Computed values

rutile (TiO2), Pt on the Ti site, charge -1, spin 1/2, about D2h symmetry, nucleus: Ti with 6 O at 1.91 to 2.01 Å, 2.95 Å from the atom with the most spin, mean of 2 alike; DD-PBE0 on HSE06 geometries (remark: hardly checked against measurements for such a metal; the orbital term is left out, and may be large); A_dip(⁴⁷Ti) (A∥ = A_iso + 2A_dip): -0.45 MHz
HfSiO4 (I41/amd), Ti on Hf's site next to a vacancy of O, charge -2, spin 1, about Cs symmetry, nucleus: Ti with 6 O at 2.21 to 2.55 Å, part of the defect and with the most spin; DD-PBE0 on HSE06 geometries (remark: transition-metal guests' couplings missed their lab check; the orbital term is left out, and may be large); A_dip(⁴⁷Ti) (A∥ = A_iso + 2A_dip): -5.96 MHz